Computed values

Tl2PdF3I (Amm2) by mBJ (remark: doubtful) → conduction-band effective mass 1.39 mₑ
tetragonal Ag₂CoSnS₄ (I4̄), (001) in-plane biaxial strain of +1% by DFT-PBEsol → largest local magnetic moment (spin contribution) 1.918 Bohr magnetons, strain energy 0.748 meV per atom, mean in-plane stress σ_∥ (positive = tensile) 0.560 GPa